Simulation summary

Calculations on the Ni-S pair (Ni on Cu's site and S on Cu's site) in copper (Fm-3m) (separated by 4.40 Å, their lattice sites by 4.37 Å, 2 host atoms adjacent to both, 108-site supercell) with r2SCAN (remark: this method missed its lab check on indium's pairs in Cu and Ag) yield a binding energy Eb (positive values indicate an attractive interaction) of 0.009 eV.
With PBEsol on rescaled r2SCAN geometries, we obtain for the Cl-N pair (Cl on Mo's site and interstitial N) in Mo (Im-3m) (108-site supercell, 2.78 Å apart, sharing no host neighbours, N beside 5 Mo) (remark: not checked against measurements; the interaction reaches far, so further shells and periodic images may matter) a binding energy Eb (positive values indicate an attractive interaction) of 0.710 eV.